Cu₃O₂ in Cmmm by r2SCAN meta-GGA -> crystallographic density Dx 4.77 g/cm^3, E_coh 4.02 eV/atom
NbO₅V in P4/n by r2SCAN meta-GGA -> optical dielectric constant calculated with r2SCAN 5.03